Computed values

At the r²SCAN level, Ba2MgAu3Zn4 (P-4m2) shows a ΔHf of -0.46 eV/atom.
According to r²SCAN, Cd3(AsO4)2 (P-1) has an E above hull of 10 meV per atom, a cohesive energy of 3.86 eV/atom and a D_calc of 5.85 g/cm3.
According to r²SCAN, Li6PaO6 (R-3m) has a calculated SOC-corrected band gap of 0.00 eV.
At the r²SCAN level, Ni4GaSi (Pmc21) shows an average volume per atom of 11.0 Å³ per atom.